First-principles data

formula  space group  method  result
SnOF$_2$  No. 62  r2SCAN+rVV10  formation energy from the elements -2.33 eV per atom
ThCuYTe$_4$  No. 10  HSE06 hybrid DFT  theoretical energy band gap 1.40 eV